First-principles data

| compound | case | theory | remark | result |
|---|---|---|---|---|
| amorphous indium gallium zinc oxide with an atomic ratio of In:Ga:Zn = 2:2:1 | O atom (bonded to 3 In at 2.06 to 2.11 Å), non-defective cell, melt-quench realization 7 | HSE06 on r2SCAN geometries | such values missed their lab check; a learned potential made the glass | ¹⁷O quadrupolar coupling constant C_Q 4.53 MHz |
| amorphous InGaZnO4 | O atom (bonded to 1 In, 1 Ga and 2 Zn; to 1 In, 1 Ga and 1 Zn without the defect; 2.52 Å from the defect) at an O vacancy holding one H (charge +1; as H on metal; the missing O was bonded to 3 In and 1 Zn; nearest metals Zn at 2.1 Å, In at 2.1 Å, In at 2.6 Å, In at 2.8 Å and Ga at 3.0 Å) | LAK on r2SCAN geometries | such values missed their lab check; a learned potential made the glass; the structure isn't a minimum in HSE06 | ¹⁷O quadrupolar coupling constant C_Q 2.65 MHz |
| amorphous ternary oxide containing indium and zinc in a mole ratio of 1 to 3 | O atom (bonded to 4 Zn; 3.04 Å from the defect) at interstitial H (charge -1; as H on metal; nearest metals Zn at 1.6 Å, Zn at 1.7 Å, Zn at 2.6 Å, Zn at 2.6 Å and Zn at 2.8 Å) | HSE06 on r2SCAN geometries | such values missed their lab check; a learned potential made the glass; usually not the lowest form at this charge; includes a lasting rearrangement of the glass | ¹⁷O quadrupolar coupling constant C_Q -1.92 MHz |
| amorphous indium gallium zinc oxide with an atomic ratio of In:Ga:Zn = 1:3:2 | O atom (bonded to 2 Ga and 1 Zn at 1.84 to 2.03 Å), non-defective cell, melt-quench realization 7 | r2SCAN | such values missed their lab check; a learned potential made the glass | ¹⁷O quadrupolar coupling constant C_Q 5.31 MHz; ηQ 0.47 |
| amorphous indium gallium zinc oxide with an atomic ratio of In:Ga:Zn = 2:1:1 | O atom (bonded to 3 In and 1 Ga at 1.92 to 2.32 Å), non-defective cell, melt-quench realization 2 | r2SCAN | such values missed their lab check; a learned potential made the glass | ¹⁷O quadrupolar coupling constant C_Q -2.33 MHz; ηQ 0.28 |
| amorphous In-Ga-Zn oxide (In:Ga:Zn = 4:2:3) | O atom (bonded to 2 In and 1 Ga; 3.21 Å from the defect) at an O vacancy (charge +2; the missing O was bonded to 1 In, 1 Ga and 1 Zn; nearest metals Zn at 2.0 Å, Ga at 2.5 Å, In at 2.5 Å, Zn at 3.2 Å and Ga at 3.6 Å) | LAK on r2SCAN geometries | such values missed their lab check; a learned potential made the glass | ¹⁷O quadrupolar coupling constant C_Q 3.97 MHz |
| amorphous In-Ga-Zn oxide (In:Ga:Zn = 5:1:6) | O atom (neighbours In at 2.02 Å (which has 5 O), In at 2.19 Å (6 O), In at 2.20 Å (7 O); 2.93 Å from the defect) at an O vacancy (charge +2; the missing O was bonded to 1 In and 3 Zn; nearest metals Zn at 1.8 Å, Zn at 2.4 Å, Zn at 2.5 Å, Zn at 2.9 Å and In at 3.2 Å) | r2SCAN | such values missed their lab check; a learned potential made the glass | ¹⁷O quadrupolar coupling constant C_Q 5.67 MHz; ηQ 0.55 |
| amorphous ternary oxide containing indium and gallium in a mole ratio of 2 to 1 | O atom (bonded to 1 In and 2 Ga at 1.84 to 2.10 Å), non-defective cell, melt-quench realization 1 | HSE06 on r2SCAN geometries | such values missed their lab check; a learned potential made the glass | ¹⁷O quadrupolar coupling constant C_Q 4.54 MHz |
| amorphous Ga-Zn oxide (Ga:Zn = 1:1) | O atom (bonded to 1 Ga and 3 Zn at 1.95 to 2.15 Å), defect-free, quenched sample 1 | r2SCAN with semicore states | such values missed their lab check; a learned potential made the glass | ¹⁷O quadrupolar coupling constant C_Q -1.93 MHz |
| amorphous indium gallium zinc oxide with an atomic ratio of In:Ga:Zn = 1:3:6 | O atom (bonded to 2 Ga and 2 Zn at 1.83 to 2.43 Å), non-defective cell, melt-quench realization 4 | r2SCAN with semicore states | such values missed their lab check; a learned potential made the glass | ¹⁷O quadrupolar coupling constant C_Q 3.72 MHz |
| amorphous indium gallium zinc oxide with an atomic ratio of In:Ga:Zn = 5:1:3 | O atom (bonded to 3 In and 1 Ga; 3.95 Å from the defect) at interstitial H (charge -1; as a hydroxyl; nearest metals Ga at 2.4 Å, Ga at 2.6 Å, Zn at 2.6 Å, In at 2.7 Å and In at 2.8 Å) | r2SCAN | such values missed their lab check; a learned potential made the glass; it may ionize in a larger cell; metals trap two of the electrons, and in HSE06 such forms are almost never as stable as charge +1; includes a lasting rearrangement of the glass | ¹⁷O quadrupolar coupling constant C_Q 2.20 MHz; ηQ 0.22 |
| amorphous In-Ga-Zn oxide (In:Ga:Zn = 4:1:1) | O atom (bonded to 2 In, 1 Ga and 1 Zn; 2.79 Å from the defect) at an O vacancy holding one H (charge -1; as H on metal; the missing O was bonded to 4 In; nearest metals Ga at 1.7 Å, In at 1.7 Å, In at 1.8 Å, In at 3.2 Å and Zn at 3.6 Å) | r2SCAN | such values missed their lab check; a learned potential made the glass; it may ionize in a larger cell; metals trap two of the electrons, and in HSE06 such forms are almost never as stable as charge +1 | ¹⁷O quadrupolar coupling constant C_Q -1.48 MHz; ηQ 0.79 |
| amorphous In-Ga oxide (In:Ga = 1:1) | O atom (bonded to 1 In and 2 Ga; 2.63 Å from the defect) at an O vacancy holding one H (charge +1; as H on metal; the missing O was bonded to 1 In and 3 Ga; nearest metals Ga at 1.8 Å, In at 2.0 Å, Ga at 2.5 Å, Ga at 2.7 Å and Ga at 3.0 Å) | LAK on r2SCAN geometries | such values missed their lab check; a learned potential made the glass | ¹⁷O quadrupolar coupling constant C_Q 4.78 MHz |
| amorphous indium gallium zinc oxide with an atomic ratio of In:Ga:Zn = 1:2:1 | O atom (bonded to 1 In, 2 Ga and 1 Zn; 3.93 Å from the defect) at an O vacancy holding one H (charge +1; as H on metal; the missing O was bonded to 3 Ga; nearest metals Ga at 1.9 Å, Ga at 2.3 Å, Ga at 2.3 Å, Zn at 2.5 Å and Ga at 3.4 Å) | LAK on r2SCAN geometries | such values missed their lab check; a learned potential made the glass | ¹⁷O quadrupolar coupling constant C_Q 3.03 MHz |
| amorphous indium gallium zinc oxide with an atomic ratio of In:Ga:Zn = 1:1:2 | O atom (bonded to 3 In and 1 Zn at 1.97 to 2.30 Å), non-defective cell, melt-quench realization 2 | HSE06 on r2SCAN geometries | such values missed their lab check; a learned potential made the glass | ¹⁷O quadrupolar coupling constant C_Q 3.00 MHz |
| amorphous In-Ga-Zn oxide (In:Ga:Zn = 2:1:2) | O atom (bonded to 1 In and 2 Zn at 1.89 to 2.08 Å), defect-free, quenched sample 1 | HSE06 on r2SCAN geometries | such values missed their lab check; a learned potential made the glass | ¹⁷O quadrupolar coupling constant C_Q 4.80 MHz |
| amorphous ternary oxide containing indium and gallium in a mole ratio of 1 to 2 | O atom (bonded to 1 In and 3 Ga; 2.81 Å from the defect) at an O vacancy holding one H (charge +1; as H on metal; the missing O was bonded to 1 In and 3 Ga; nearest metals Ga at 2.1 Å, Ga at 2.1 Å, In at 2.2 Å, Ga at 2.4 Å and Ga at 3.2 Å) | r2SCAN | such values missed their lab check; a learned potential made the glass | ¹⁷O quadrupolar coupling constant C_Q 4.31 MHz; ηQ 0.52 |
| amorphous indium gallium zinc oxide with an atomic ratio of In:Ga:Zn = 1:4:1 | O atom (bonded to 3 Ga; 3.79 Å from the defect) (the 3rd highest in coupling of 3 such) at interstitial H (charge -1; as a hydroxyl; nearest metals Ga at 2.4 Å, In at 2.4 Å, Ga at 2.6 Å, Ga at 2.7 Å and Ga at 3.3 Å) | r2SCAN | such values missed their lab check; a learned potential made the glass; metals trap two of the electrons, and in HSE06 such forms are almost never as stable as charge +1; includes a lasting rearrangement of the glass | ¹⁷O quadrupolar coupling constant C_Q 3.72 MHz; ηQ 0.33 |
| amorphous indium gallium zinc oxide with an atomic ratio of In:Ga:Zn = 10:1:1 | O atom (bonded to 2 In, 1 Ga and 1 Zn at 1.89 to 2.26 Å), non-defective cell, melt-quench realization 2 | r2SCAN with semicore states | such values missed their lab check; a learned potential made the glass | ¹⁷O quadrupolar coupling constant C_Q 2.25 MHz |
| amorphous In-Ga oxide (In:Ga = 1:5) | O atom (bonded to 1 In and 2 Ga; 2.37 Å from the defect) at an O vacancy (charge +2; the missing O was bonded to 1 In and 3 Ga; nearest metals In at 2.0 Å, Ga at 2.2 Å, Ga at 2.4 Å, Ga at 2.8 Å and Ga at 3.3 Å) | r2SCAN | such values missed their lab check; a learned potential made the glass; includes a lasting rearrangement of the glass | ¹⁷O quadrupolar coupling constant C_Q 5.57 MHz; ηQ 0.41 |
| amorphous In-Ga-Zn oxide (In:Ga:Zn = 2:1:3) | O atom (bonded to 2 In, 1 Ga and 1 Zn; to 1 In, 1 Ga and 1 Zn without the defect; 2.69 Å from the defect) at an O vacancy (charge +2; the missing O was bonded to 2 In, 1 Ga and 1 Zn; nearest metals In at 2.2 Å, Ga at 2.3 Å, In at 2.3 Å, Zn at 2.9 Å and Zn at 3.4 Å) | LAK on r2SCAN geometries | such values missed their lab check; a learned potential made the glass; includes a lasting rearrangement of the glass | ¹⁷O quadrupolar coupling constant C_Q 1.34 MHz |
| amorphous ternary oxide containing indium and gallium in a mole ratio of 3 to 1 | O atom (bonded to 4 In at 2.07 to 2.60 Å), non-defective cell, melt-quench realization 1 | LAK on r2SCAN geometries | such values missed their lab check; a learned potential made the glass | ¹⁷O quadrupolar coupling constant C_Q 3.72 MHz |
| amorphous ternary oxide containing indium and zinc in a mole ratio of 1 to 1 | O atom (bonded to 3 In at 2.04 to 2.12 Å), non-defective cell, melt-quench realization 1 | HSE06 on r2SCAN geometries | such values missed their lab check; a learned potential made the glass | ¹⁷O quadrupolar coupling constant C_Q 4.48 MHz |
| amorphous ternary oxide containing gallium and zinc in a mole ratio of 1 to 5 | O atom (bonded to 1 Ga and 2 Zn; 3.86 Å from the defect) at interstitial H (charge +1; as a hydroxyl; nearest metals Zn at 2.4 Å, Zn at 2.6 Å, Zn at 2.6 Å, Zn at 3.0 Å and Ga at 3.0 Å) | HSE06 on r2SCAN geometries | such values missed their lab check; a learned potential made the glass | ¹⁷O quadrupolar coupling constant C_Q 5.15 MHz |